Calculated properties

Calculations on SrPbBr2F2 in P4mm with DFT-r2SCAN yield a formation energy of -2.6 eV/atom.